DFT results

- FeMnTe₂ (P3̄m1), (101̄0) surface plane, 10.6 Å thick: MACE-MPA-0 (machine-learned potential) γ_surf 0.30 J m⁻²
- Au (Im-3m): DFT (LDA) Fermi-surface average of v_F 14.40 10⁵ m/s
- O3-type CrNaS₂, neutral missing Na atom (V_{Na}), 28-atom supercell: DFT-PBEsol total spin magnetic moment of the cell 20 μB, largest atomic spin magnetic moment 2.628 μB
- C₆Si₅Sn (P3m1), P atom occupying a Si lattice site (P_{Si}) (site 5 of 5), sublattice concentration 1/15: DFT-PBE substitution energy E_sub 2.17 eV
- WMoSi4 (Cmme), (110) surface, 5.9 Å film: rSCAN N(E) within ~0.2 eV of E_F 0.406 states/eV per atom
- ordered AgBr₀.₅I₀.₅ (R3m), (112̄0) surface plane, 4.5 Å thick: HSE06@PBE calculated band gap 3.24 eV
- CN₃Zr₆ (R3), neutral missing N atom (V_{N}) (site 1 of 3), 30-atom simulation cell, with respect to the elemental phases: PET-OMat-S (machine-learned potential) formation enthalpy 3.61 eV
- ordered NiGe₀.₅Si₀.₅, (010) film, slab thickness of about 12 Å, indexed in the ordered cell, Ge atoms nearest the surface replaced with Sn: DFT-PBE N(E) within ~0.2 eV of E_F 0.442 states/eV per atom
- ScInN2 (P4/mmm), (110) surface, 4.5 Å film: r2SCAN+rVV10 IP 3.88 eV
- ordered PtGe₀.₅Si₀.₅, (100) film, ~10 Å thick ({110} of the parent tetragonal lattice): r2SCAN+rVV10 N(E) within ~0.2 eV of E_F 0.174 states/eV per atom
- Nb₂W₅ (C2/m), (001) surface plane, 15.7 Å thick: DFT-r2SCAN (remark: doubtful: it includes the strain energy of another functional's geometry) γ_surf 3.54 J m⁻²
- AlAsIn₂P₂ (Cm): MACE-MPA-0 (machine-learned potential) formation enthalpy -0.33 eV per atom